Relaxed structures from a DFT study of interstitial O near the interface of HfO2/SiO2 on Si(110)

They can include metastable forms and reference structures, such as a clean host or a free molecule. Learned potentials proposed many of the starting structures, and made any amorphous part.

A periodic cell (H4Hf34O131Si122), relaxed in r2SCAN:
291
Lattice="10.8885 0 0 0 11.549 0 -0.6497 0.8591 35.8661" pbc="T T T"
Si 2.415 5.856 0.156
Si 6.725 7.977 0.248
Si 2.557 9.87 0.243
Si 6.772 3.963 0.334
Si 8.033 6 0.267
Si 1.194 7.914 0.309
Si 7.919 10.038 0.328
Si 6.511 0.378 0.514
Si 2.597 2.14 0.458
Si 8.114 2.052 0.509
Si 1.118 3.946 0.525
Si 1.242 0.232 0.551
Si 3.943 5.966 2.066
Si 5.322 7.912 2.172
Si 3.903 9.806 2.215
Si 5.372 4.073 2.263
Si 9.349 5.982 2.267
Si 10.739 7.918 2.275
Si 9.344 9.855 2.258
Si 5.197 0.211 2.393
Si 10.778 0.174 2.443
Si 9.448 2.103 2.412
Si 3.949 2.186 2.362
Si 10.709 4.059 2.436
Si 2.61 5.99 4.097
Si 6.656 0.191 4.237
Si 6.677 4.076 4.221
Si 8.026 6 4.21
Si 1.209 7.895 4.199
Si 6.634 7.897 4.153
Si 2.586 9.8 4.191
Si 8.012 9.813 4.201
Si 1.267 0.193 4.294
Si 8.003 2.124 4.259
Si 2.563 2.165 4.254
Si 1.224 4.094 4.297
Si 5.299 0.206 6.147
Si 3.95 2.143 6.146
Si 5.305 4.069 6.132
Si 3.931 5.984 6.078
Si 9.38 5.993 6.145
Si 5.298 7.898 6.089
Si 10.763 7.897 6.141
Si 3.951 9.82 6.123
Si 9.391 9.82 6.126
Si 10.749 0.203 6.155
Si 9.389 2.136 6.183
Si 10.747 4.074 6.218
Si 1.244 0.201 8.035
Si 6.647 7.911 8.009
Si 8.013 9.822 8.043
Si 6.666 0.208 8.059
Si 2.595 2.138 8.068
Si 8.029 2.141 8.12
Si 1.227 4.056 8.148
Si 6.665 4.061 8.059
Si 2.599 5.973 8.05
Si 8.012 5.995 8.056
Si 1.241 7.907 8.059
Si 2.598 9.825 8.063
Si 9.422 6.003 9.939
Si 5.305 7.917 9.935
Si 10.707 11.737 9.873
Si 3.959 2.13 9.987
Si 5.347 4.043 10.008
Si 3.988 5.974 9.975
Si -0.131 7.926 9.967
Si 3.923 9.831 10.029
Si 9.361 9.824 9.973
Si 5.298 11.738 9.966
Si 9.409 2.124 10.055
Si -0.149 4.082 10.089
Si 2.452 2.146 11.796
Si 6.869 4.02 11.838
Si 6.719 7.865 11.798
Si 1.12 11.76 11.763
Si 2.643 6.029 11.909
Si 8.123 5.987 11.861
Si 1.244 7.897 11.874
Si 8.04 9.821 11.939
Si 6.646 11.747 11.875
Si 8.081 2.033 12.014
Si 1.268 4.13 11.993
Si 2.516 9.863 11.964
Si 5.372 4.068 13.549
Si 5.117 0.378 13.636
Si 3.835 2.309 13.618
O 0.707 4.06 13.561
Si 5.363 7.967 13.682
Si -0.124 11.739 13.727
Si 4.072 5.978 13.788
Si -0.068 7.872 13.796
Si 4.06 9.875 13.761
Si 9.248 6.172 13.913
Si 9.472 9.745 13.854
Si 9.038 1.699 14.209
Si 10.487 4.385 14.714
O 1.244 11.898 14.69
H 5.777 0.573 14.923
O 9.523 3.089 14.885
H 8.222 6.519 14.929
O 6.314 8.241 14.99
O 3.275 2.757 15.143
O 5.617 3.949 15.225
O 0.836 7.819 15.209
O 8.006 1.087 15.317
O 3.466 5.45 15.269
O 8.658 9.433 15.265
O 3.771 9.647 15.381
Si 4.084 4.02 15.852
Si 7.224 9.134 15.969
O 6.629 10.611 16.295
Si 1.245 11.551 16.259
O 0.409 10.17 16.37
Si 0.883 8.64 16.595
Si 7.452 0.408 16.685
Si 3.412 9.893 16.92
O 2.689 11.35 16.948
O 0.471 1.141 17.038
Si -0.124 4.615 17.099
O 2.36 8.688 17.258
O 4.012 3.927 17.442
O 9.388 5.463 17.377
O 7.254 8.33 17.352
O 6.443 1.351 17.555
O -0.144 8.068 17.678
O 8.695 11.567 17.651
O 10.464 3.251 17.942
O 1.069 5.347 17.949
O 4.506 9.892 18.114
Si 0.45 1.988 18.39
Si 8.628 5.758 18.742
O 7.034 5.855 18.693
O 1.916 2.33 19.012
Si 6.466 1.788 19.126
O 8.963 7.322 19.246
Hf 6.838 7.925 19.208
Si 10.446 8.028 19.247
O 7.262 3.155 19.328
Hf 3.625 3.73 19.365
Hf 9.1 11.158 19.516
O -0.176 1.096 19.636
Si 1.248 5.595 19.568
O 4.757 7.896 19.683
Si 4.199 9.468 19.671
O 4.963 2.054 19.773
O 2.832 5.601 19.829
O 7.675 9.634 19.876
O 7.229 0.618 20
O 0.601 7.039 19.972
O 10.348 9.471 19.98
O 8.984 4.951 20.101
O 2.702 9.796 20.131
O 0.568 4.416 20.439
O 5.001 4.775 20.526
Hf 6.982 4.542 20.728
O 5.191 10.118 20.77
O 6.689 6.714 21.032
Hf 1.588 1.48 21.07
O 2.966 2.974 21.152
Hf 4.479 6.639 21.435
Hf 6.883 10.757 21.617
O 9.004 11.296 21.554
O 3.152 12.042 21.788
Hf 10.097 4.646 21.916
Hf 4.567 2.114 21.987
O 3.08 7.972 22.03
O 0.7 11.215 21.98
O 6.377 3.055 22.065
O 9.543 7.448 22.106
Hf 2.473 10.006 22.142
Hf 9.976 9.438 22.24
O 8.077 5.019 22.537
O 7.78 9.203 22.597
O 5.636 12.016 22.631
O 9.428 2.862 22.669
O 0.995 2.182 22.825
O 3.381 5.578 22.805
Hf 7.732 7.118 22.822
O 0.935 8.794 22.949
O 0.511 5.546 22.99
O 5.596 7.402 23.116
Hf 10.123 0.885 23.233
Hf 1.766 6.985 23.456
O 3.74 2.9 23.732
Hf 7.569 2.918 23.75
O 3.771 10.031 23.761
O 8.223 0.983 23.912
O 9.781 10.495 23.901
O 5.97 4.694 24.448
Hf 4.002 4.841 24.541
Hf 4.863 8.501 24.622
O 6.278 10.135 24.623
Hf 4.959 11.687 24.58
Hf 1.893 2.305 24.744
O 6.036 1.888 24.796
O 8.328 6.736 24.763
O 3.316 7.13 24.839
O 0.177 1.153 25.011
O 3.117 0.779 25.259
O 2.065 4.286 25.276
O 0.67 6.818 25.362
Hf 8.267 10.555 25.41
O 7.95 3.529 25.649
Hf 7.142 5.456 26.018
O 5.855 7.092 26.003
O 9.706 9.232 26.013
Hf 9.786 7.352 26.128
O 8.863 12.041 26.497
O 4.5 9.246 26.603
O 5.26 11.817 26.64
Hf 6.44 2.352 26.741
O 3.881 5.423 26.652
Hf 1.736 5.688 26.807
O 1.587 2.058 26.887
O 7.36 9.838 27.071
Hf -0.115 12.076 27.052
O 4.392 2.576 27.179
O 8.567 6.152 27.34
Hf 3.246 0.806 27.411
O 6.223 4.284 27.408
O 1.733 10.847 27.377
Hf 4.453 7.346 27.464
O 0.13 4.673 27.566
O 2.44 7.557 27.608
Hf 5.72 10.212 27.923
O -0.127 7.419 27.99
Hf 1.115 9.051 28.264
Hf 4.385 4.186 28.419
O 6.8 1.657 28.526
O -0.436 1.758 28.494
O 2.446 4.569 28.478
O -0.512 10.456 28.468
Hf 1.028 3.052 28.702
O 5.352 8.507 28.943
Hf 9.764 5.681 28.98
O 4.893 6.064 29.032
O 4.288 11.446 29.018
O 2.631 1.848 29.262
O 8.025 11.302 29.648
O 8.248 4.632 29.735
Si 9.488 10.637 29.821
Si 7.301 1.168 29.969
O 0.187 4.349 30.131
O 1.732 8.984 30.075
O 4.686 3.301 30.308
O 9.175 9.165 30.306
Hf 4.102 1.149 30.591
O 8.339 2.197 30.63
Hf 5.352 7.219 30.639
O 9.747 6.745 30.654
O 6.027 0.918 30.924
O -0.488 11.465 30.863
Si 8.17 3.747 31.077
O 7.219 7.522 31.055
Si 8.779 7.9 31.204
O 3.99 8.408 31.374
Si 2.394 8.488 31.486
O 0.426 2.306 31.614
Si 0.052 3.893 31.699
Si 5.189 4.048 31.71
O 4.818 5.594 31.714
O 6.787 3.905 31.889
O 1.804 7.03 31.877
Si -0.227 0.89 32.109
O 9.392 4.08 32.116
O 3.283 11.765 32.109
O 1.11 4.649 32.657
O 9.004 8.355 32.743
O 1.986 9.496 32.672
O 4.422 3.092 32.802
O 9.282 1.119 32.916
Si 2.273 11.019 33.128
O 0.851 11.777 33.097
Si 1.299 6.193 33.154
O -0.167 6.633 33.644
Si 9.596 7.692 34.069
Si 4.361 3.055 34.432
O 2.287 6.411 34.445
Si 8.975 1.161 34.492
O 2.755 10.949 34.688
O 8.151 2.5 34.91
O 2.816 3.067 34.912
O 5.124 4.407 34.934
O 8.441 6.892 34.871
H 5.168 8.809 34.926
O 8.2 11.336 34.892
O 5.044 1.689 34.992
O -0.616 8.844 34.986
O -0.494 1.276 35.217
H -0.481 4.628 35.256

A periodic cell (H4Hf34O131Si122, charge +2), relaxed in HSE06:
291
Lattice="10.8885 0 0 0 11.549 0 -0.6497 0.8591 35.8661" pbc="T T T"
Si 2.368 5.816 0.197
Si 7.998 5.96 0.29
Si 1.154 7.875 0.344
Si 6.678 7.927 0.277
Si 2.529 9.825 0.26
Si 7.862 9.995 0.338
Si 6.744 3.922 0.382
Si 6.465 0.34 0.531
Si 8.078 2.001 0.546
Si 2.556 2.095 0.471
Si 1.077 3.9 0.549
Si 1.213 0.175 0.597
Si 3.893 5.908 2.107
Si 5.27 7.853 2.197
Si 3.857 9.746 2.242
Si 5.317 4.012 2.3
Si 9.31 5.93 2.288
Si 10.69 7.87 2.303
Si 9.296 9.807 2.274
Si 5.141 0.155 2.409
Si 3.891 2.126 2.393
Si 10.739 0.117 2.495
Si 9.408 2.044 2.451
Si 10.662 4.003 2.459
Si 2.552 5.923 4.131
Si 6.597 0.126 4.249
Si 7.964 5.934 4.214
Si 1.152 7.831 4.227
Si 6.579 7.833 4.17
Si 2.529 9.733 4.213
Si 7.952 9.751 4.211
Si 2.5 2.094 4.286
Si 7.943 2.055 4.282
Si 1.17 4.026 4.32
Si 6.62 4.007 4.253
Si 1.208 0.122 4.359
Si 3.873 5.907 6.111
Si 9.313 5.914 6.139
Si 5.233 7.823 6.099
Si 3.888 9.745 6.141
Si 9.311 9.743 6.147
Si 3.882 2.062 6.18
Si 9.321 2.057 6.203
Si 5.238 3.985 6.159
Si 10.67 3.995 6.221
Si 10.687 7.824 6.154
Si 5.232 11.68 6.154
Si 10.673 11.67 6.22
Si 7.934 5.898 8.037
Si 6.569 7.805 8.019
Si 7.97 2.043 8.143
Si 2.5 2.054 8.093
Si 1.146 3.975 8.14
Si 6.594 3.957 8.087
Si 2.512 5.883 8.066
Si 1.166 7.824 8.067
Si 2.521 9.747 8.072
Si 7.924 9.733 8.062
Si 1.159 11.662 8.118
Si 6.586 11.681 8.068
Si 9.347 5.902 9.901
Si 5.172 7.786 9.907
Si 3.798 2.046 10.05
Si 5.208 3.936 10.001
Si 3.841 5.848 10.033
Si 10.688 7.826 9.975
Si 3.876 9.733 10.005
Si 9.291 9.731 9.979
Si 10.663 11.62 10.014
Si 5.191 11.686 9.958
Si 9.377 2.036 10.066
Si 10.68 3.997 10.079
Si 6.587 7.791 11.735
Si 6.785 3.862 11.775
Si 7.978 5.912 11.779
Si 6.573 11.749 11.83
Si 2.281 2.082 11.892
Si 1.202 7.765 11.87
Si 7.858 9.75 11.851
Si 1.143 11.55 11.91
Si 8.098 1.948 12.043
Si 2.496 5.83 12.005
Si 2.549 9.707 11.96
Si 0.944 3.99 12.152
Si 5.128 0.475 13.622
Si 5.678 4.564 13.626
Si -0.224 7.642 13.68
Si 5.367 8.075 13.668
Si 9.221 9.413 13.713
Si 4.087 9.959 13.747
Si 9.143 5.896 13.784
Si 4.005 6.146 13.837
Si 3.263 1.827 13.943
Si -0.09 11.062 13.857
Si 10.371 3.984 14.16
Si 9.062 2.004 14.268
O 10.25 0.899 14.464
O 2.171 0.905 14.773
H 5.849 0.666 14.873
O 3.409 3.118 14.915
H 8.165 6.147 14.884
O 6.303 8.338 14.973
O 0.586 7.855 15.13
O 5.745 4.08 15.171
O 8.694 9.204 15.258
O 3.629 5.652 15.378
O 3.847 9.853 15.379
O 8.001 1.652 15.452
O 0.758 10.489 15.479
O 0.263 4.251 15.595
Si 4.206 4.186 15.856
Si 7.227 9.232 15.961
O 6.89 10.817 16.061
Si 1.59 11.862 16.125
Si 0.796 8.925 16.287
Si 7.546 0.634 16.672
Si 3.416 9.909 16.915
O 0.59 1.192 16.957
O 2.233 8.794 16.986
Si -0.079 4.548 17.146
O 2.702 11.347 17.138
O 9.481 5.463 17.312
O 4.131 3.909 17.401
O 7.118 8.54 17.374
O -0.264 8.906 17.485
O 6.415 1.372 17.573
O 8.787 11.775 17.612
O 1.169 5.299 17.828
O 10.466 3.212 17.976
O 4.497 9.796 18.078
Si 0.522 1.98 18.371
O 7.122 6.013 18.579
Si 8.708 5.87 18.661
O 1.956 2.395 18.985
O 9.111 7.455 19.006
Si 10.511 8.311 19.006
Si 6.487 1.854 19.133
Hf 6.885 8.005 19.237
O 7.281 3.229 19.265
Hf 3.662 3.801 19.369
Si 1.342 5.797 19.391
O 0.807 7.334 19.436
Hf 9.119 11.248 19.5
O -0.067 1.061 19.586
O 2.91 5.696 19.692
O 4.817 7.932 19.713
Si 4.262 9.495 19.685
O 4.996 2.119 19.774
O 7.774 9.712 19.837
O 7.275 0.698 19.995
O 8.988 5.082 20.038
O 10.393 9.585 19.982
O 2.787 9.856 20.154
O 0.568 4.814 20.378
O 5.046 4.849 20.5
Hf 7.03 4.6 20.689
O 5.325 10.174 20.681
O 6.763 6.768 20.993
Hf 1.661 1.467 21.072
O 3.008 3.015 21.118
Hf 4.551 6.699 21.471
O 9.064 11.366 21.524
Hf 6.962 10.829 21.627
O 3.224 0.525 21.793
Hf 10.135 4.869 21.903
Hf 4.62 2.171 21.997
O 6.429 3.118 22.026
O 3.135 8.017 22.033
O 0.762 11.229 21.969
O 9.623 7.405 22.057
Hf 10.044 9.471 22.209
Hf 2.528 10.037 22.177
O 8.091 5.088 22.502
O 7.878 9.22 22.516
O 9.531 3.02 22.646
O 5.689 12.064 22.612
O 1.072 2.174 22.806
O 3.453 5.627 22.809
Hf 7.791 7.16 22.817
O 0.982 8.816 22.947
O 0.609 5.58 23.028
O 5.677 7.46 23.097
Hf 10.168 0.96 23.229
Hf 1.84 7.023 23.491
O 3.791 2.948 23.717
Hf 7.642 3.016 23.718
O 8.28 1.106 23.826
O 3.843 10.062 23.768
O 9.8 10.546 23.853
O 6.027 4.745 24.439
Hf 4.062 4.883 24.558
Hf 4.948 8.541 24.646
O 6.368 10.171 24.58
Hf 5.038 11.735 24.587
Hf 1.951 2.335 24.748
O 6.097 1.935 24.781
O 8.393 6.781 24.75
O 3.408 7.161 24.839
O 0.232 1.196 25
O 3.192 0.822 25.253
O 2.137 4.311 25.289
O 0.751 6.84 25.379
Hf 8.342 10.528 25.439
O 8.002 3.578 25.634
Hf 7.198 5.488 26.024
O 5.912 7.125 26.003
O 9.8 9.243 25.997
Hf 9.862 7.361 26.135
O 8.935 12.043 26.455
O 4.571 9.275 26.598
O 5.336 11.835 26.634
Hf 6.499 2.382 26.732
O 3.937 5.45 26.665
Hf 1.796 5.701 26.838
O 1.644 2.069 26.884
Hf -0.048 12.092 27.049
O 7.412 9.82 27.069
O 4.459 2.588 27.206
O 8.634 6.167 27.329
Hf 3.301 0.827 27.414
O 6.272 4.311 27.395
O 1.774 10.867 27.379
Hf 4.502 7.373 27.471
O 0.188 4.695 27.59
O 2.494 7.577 27.618
Hf 5.781 10.234 27.936
O -0.071 7.431 27.991
Hf 1.156 9.069 28.283
Hf 4.451 4.208 28.434
O 6.878 1.686 28.511
O -0.381 1.776 28.477
O 2.508 4.566 28.483
O -0.462 10.477 28.496
Hf 1.076 3.067 28.709
Hf 9.798 5.687 28.997
O 4.943 6.091 29.033
O 5.374 8.54 28.951
O 4.331 11.457 29.006
O 2.667 1.839 29.264
O 8.069 11.318 29.642
O 8.282 4.637 29.742
Si 9.534 10.666 29.847
Si 7.343 1.185 29.961
O 0.219 4.345 30.149
O 1.759 8.972 30.093
O 4.7 3.305 30.331
O 9.228 9.208 30.371
Hf 4.127 1.147 30.598
O 9.754 6.773 30.645
O 8.364 2.208 30.653
Hf 5.375 7.24 30.652
O 6.054 0.923 30.891
O -0.46 11.507 30.889
O 7.238 7.571 31.044
Si 8.19 3.759 31.086
Si 8.796 7.923 31.217
O 3.999 8.4 31.398
Si 2.407 8.498 31.514
O 0.431 2.324 31.675
Si 0.065 3.906 31.72
Si 5.208 4.057 31.729
O 4.852 5.604 31.715
O 6.804 3.911 31.892
O 1.797 7.061 31.945
O 9.405 4.106 32.123
O 3.309 11.795 32.146
Si -0.214 0.906 32.154
O 1.115 4.667 32.68
O 2.006 9.53 32.676
O 4.437 3.118 32.835
O 8.998 8.317 32.775
O 9.29 1.101 32.964
O 0.873 11.802 33.138
Si 1.292 6.2 33.199
Si 2.292 11.041 33.151
O -0.174 6.613 33.714
Si 9.567 7.656 34.105
Si 8.936 1.107 34.526
Si 4.34 3.044 34.457
O 2.269 6.394 34.504
O 2.739 10.928 34.725
O 2.798 3.038 34.947
O 8.401 6.861 34.899
O 8.123 11.294 34.896
O 5.017 1.674 35.016
O 8.131 2.451 34.963
O 5.09 4.386 34.995
H 5.118 8.751 34.96
O 10.222 8.804 35.043
O -0.562 1.163 35.306
H -0.531 4.587 35.291

A periodic cell (H4Hf34O131Si122), relaxed in HSE06:
291
Lattice="10.8885 0 0 0 11.549 0 -0.6497 0.8591 35.8661" pbc="T T T"
Si 2.39 5.857 0.185
Si 8.014 5.999 0.294
Si 1.167 7.911 0.329
Si 6.705 7.974 0.267
Si 2.541 9.863 0.252
Si 7.893 10.039 0.339
Si 6.757 3.963 0.364
Si 6.491 0.383 0.525
Si 8.1 2.048 0.525
Si 2.58 2.139 0.473
Si 1.102 3.943 0.549
Si 1.229 0.225 0.566
Si 3.918 5.963 2.087
Si 5.296 7.906 2.186
Si 3.88 9.799 2.225
Si 5.343 4.067 2.28
Si 9.33 5.98 2.283
Si 10.711 7.919 2.288
Si 9.319 9.856 2.267
Si 5.17 0.207 2.4
Si 9.431 2.098 2.426
Si 3.922 2.179 2.382
Si 10.76 0.17 2.456
Si 10.686 4.056 2.454
Si 2.58 5.986 4.112
Si 6.629 0.185 4.237
Si 6.649 4.07 4.23
Si 7.995 5.994 4.212
Si 1.18 7.891 4.208
Si 6.607 7.892 4.16
Si 2.559 9.793 4.196
Si 7.981 9.809 4.205
Si 1.24 0.185 4.308
Si 7.973 2.118 4.26
Si 2.531 2.159 4.27
Si 1.197 4.089 4.313
Si 5.267 0.2 6.14
Si 5.274 4.061 6.135
Si 3.901 5.976 6.09
Si 9.346 5.984 6.137
Si 5.268 7.889 6.092
Si 10.723 7.891 6.141
Si 3.925 9.812 6.121
Si 9.35 9.812 6.133
Si 10.709 0.195 6.157
Si 3.921 2.136 6.157
Si 9.354 2.129 6.178
Si 10.71 4.067 6.223
Si 1.212 0.194 8.026
Si 7.977 5.981 8.04
Si 1.21 7.896 8.048
Si 6.607 7.892 8.016
Si 2.559 9.815 8.046
Si 7.965 9.813 8.046
Si 6.621 0.207 8.053
Si 2.558 2.133 8.074
Si 7.994 2.132 8.108
Si 1.189 4.046 8.148
Si 6.626 4.049 8.061
Si 2.561 5.96 8.056
Si 9.404 5.992 9.901
Si 5.241 7.893 9.928
Si 5.226 11.741 9.94
Si 10.684 11.728 9.864
Si 3.874 2.139 10.024
Si 9.384 2.114 10.03
Si 5.294 4.029 10.002
Si 3.918 5.944 10.002
Si -0.155 7.918 9.954
Si 3.883 9.818 10.001
Si 9.338 9.816 9.956
Si -0.173 4.071 10.091
Si 6.838 4.01 11.805
Si 8.075 5.988 11.787
Si 6.684 7.862 11.762
Si 1.103 11.739 11.752
Si 6.6 11.724 11.812
Si 2.361 2.174 11.865
Si 1.231 7.886 11.853
Si 8.008 9.809 11.906
Si 2.505 9.851 11.941
Si 8.022 2.002 11.951
Si 2.563 5.975 11.951
Si 1.08 4.123 12.117
Si 5.361 4.08 13.531
Si 5.112 0.388 13.59
Si 3.829 2.322 13.616
Si 5.362 7.971 13.66
Si 4.067 9.881 13.723
Si -0.166 11.665 13.684
Si 4.062 5.986 13.778
Si 9.264 6.121 13.781
Si -0.085 7.845 13.759
Si 9.445 9.691 13.816
Si 9.03 1.656 14.094
Si -0.252 4.325 14.186
O 9.713 3.048 14.548
O 1.167 11.895 14.676
H 5.853 0.572 14.834
H 8.306 6.287 14.907
O 6.313 8.248 14.966
O 3.286 2.78 15.138
O 5.622 3.957 15.199
O 0.802 7.801 15.175
O 8.662 9.384 15.238
O 8.061 1.199 15.331
O 3.503 5.476 15.273
O 3.802 9.657 15.343
O 0.489 4.597 15.642
Si 4.099 4.04 15.845
Si 7.222 9.146 15.942
O 6.682 10.652 16.226
Si 1.217 11.522 16.234
O 0.401 10.134 16.342
Si 0.895 8.613 16.558
Si 7.493 0.445 16.657
Si 3.415 9.889 16.873
O 2.675 11.332 16.887
O 0.466 1.081 17.069
Si 0.011 4.646 17.177
O 2.383 8.669 17.186
O 7.233 8.367 17.338
O 4.031 3.946 17.436
O 9.501 5.455 17.373
O 6.472 1.362 17.539
O 8.714 11.578 17.635
O -0.074 8.041 17.69
O -0.323 3.251 17.904
O 1.167 5.359 18.053
O 4.495 9.901 18.076
Si 0.497 1.968 18.387
Si 8.701 5.753 18.721
O 7.11 5.855 18.657
O 1.957 2.301 19.011
Si 6.499 1.795 19.108
O 9.015 7.321 19.222
Hf 6.885 7.918 19.194
O 7.305 3.152 19.315
Si 10.494 8.034 19.251
Hf 3.658 3.735 19.358
Hf 9.122 11.164 19.497
O -0.155 1.116 19.643
Si 4.231 9.486 19.64
Si 1.306 5.627 19.659
O 4.804 7.92 19.668
O 4.998 2.071 19.753
O 2.889 5.636 19.916
O 7.715 9.632 19.864
O 7.258 0.623 19.979
O 0.636 7.065 20.021
O 10.377 9.48 19.965
O 9.036 4.946 20.084
O 2.74 9.793 20.128
O 0.618 4.433 20.487
O 5.045 4.771 20.494
Hf 7.022 4.545 20.705
O 5.229 10.156 20.714
O 6.708 6.709 21.009
Hf 1.615 1.476 21.069
O 3.003 2.967 21.136
Hf 4.483 6.633 21.403
O 9.027 11.296 21.537
Hf 6.909 10.764 21.594
O 3.176 12.043 21.791
Hf 10.116 4.656 21.935
Hf 4.598 2.113 21.98
O 3.106 7.975 22.032
O 0.724 11.219 21.972
O 6.404 3.063 22.055
O 9.553 7.467 22.111
Hf 2.496 10.005 22.134
Hf 9.993 9.447 22.235
O 8.098 5.034 22.508
O 7.79 9.212 22.584
O 5.66 12.014 22.628
O 9.451 2.882 22.705
O 1.016 2.178 22.819
O 3.405 5.586 22.8
Hf 7.74 7.123 22.81
O 0.959 8.801 22.94
O 0.522 5.567 23.001
O 5.618 7.399 23.1
Hf 10.142 0.889 23.238
Hf 1.79 6.995 23.456
O 3.763 2.9 23.72
Hf 7.578 2.906 23.755
O 3.793 10.026 23.755
O 8.24 0.984 23.896
O 9.799 10.501 23.895
O 5.985 4.685 24.451
Hf 4.02 4.846 24.533
Hf 4.888 8.492 24.612
O 6.287 10.13 24.63
Hf 4.968 11.678 24.576
Hf 1.915 2.306 24.735
O 6.055 1.872 24.806
O 8.338 6.713 24.752
O 3.339 7.121 24.837
O 0.205 1.159 25.006
O 3.132 0.784 25.255
O 2.095 4.285 25.269
O 0.697 6.814 25.366
Hf 8.279 10.543 25.412
O 7.951 3.52 25.652
Hf 7.15 5.446 26.015
O 5.868 7.087 25.997
O 9.68 9.196 25.989
Hf 9.8 7.325 26.117
O 8.907 12.024 26.475
O 4.51 9.233 26.588
O 5.245 11.811 26.636
Hf 6.444 2.347 26.749
O 3.898 5.418 26.654
Hf 1.759 5.683 26.805
O 1.605 2.061 26.884
O 7.362 9.874 27.085
Hf -0.09 12.081 27.051
O 4.411 2.569 27.211
O 8.587 6.137 27.328
Hf 3.252 0.809 27.411
O 6.235 4.276 27.413
O 1.739 10.842 27.376
Hf 4.458 7.345 27.455
O 0.149 4.686 27.575
O 2.446 7.548 27.608
Hf 5.708 10.215 27.913
O -0.128 7.427 27.984
Hf 1.121 9.046 28.272
Hf 4.404 4.196 28.428
O 6.837 1.617 28.511
O -0.417 1.77 28.482
O 2.464 4.565 28.475
O -0.489 10.466 28.488
Hf 1.042 3.059 28.701
O 5.333 8.513 28.935
Hf 9.771 5.685 28.984
O 4.907 6.074 29.028
O 4.286 11.444 29.014
O 2.634 1.842 29.267
O 8.256 4.634 29.735
O 8.063 11.3 29.693
Si 9.533 10.659 29.853
Si 7.318 1.159 29.97
O 0.193 4.349 30.138
O 1.748 8.965 30.076
O 4.683 3.302 30.325
O 9.259 9.194 30.375
Hf 4.105 1.146 30.59
O 8.333 2.205 30.635
O 9.727 6.754 30.647
Hf 5.359 7.237 30.633
O 6.029 0.914 30.902
O -0.444 11.507 30.875
O 7.222 7.591 31.019
Si 8.171 3.754 31.076
Si 8.785 7.919 31.214
O 3.99 8.402 31.387
Si 2.398 8.496 31.497
O 0.429 2.33 31.657
Si 0.051 3.91 31.709
Si 5.194 4.058 31.72
O 4.842 5.605 31.703
O 6.789 3.911 31.886
O 1.792 7.056 31.919
Si -0.213 0.911 32.139
O 9.389 4.094 32.113
O 3.298 11.789 32.131
O 1.101 4.674 32.666
O 1.994 9.528 32.659
O 4.426 3.126 32.826
O 8.973 8.322 32.769
O 9.287 1.113 32.938
Si 2.285 11.037 33.141
O 0.869 11.802 33.122
Si 1.286 6.208 33.185
O -0.181 6.63 33.68
Si 9.573 7.678 34.097
Si 8.958 1.152 34.51
Si 4.353 3.074 34.453
O 2.268 6.419 34.479
O 2.747 10.936 34.705
O 8.144 2.493 34.932
O 2.812 3.079 34.939
O 8.42 6.883 34.901
H 5.155 8.799 34.942
O 8.166 11.335 34.9
O 5.034 1.706 35.005
O 5.113 4.42 34.963
O 10.249 8.833 35.008
O -0.519 1.247 35.246
H -0.496 4.629 35.281
